First-principles data

Ba₂SiAs₂ [P2₁/c]
functional: r²SCAN+rVV10
compression modulus: 40 GPa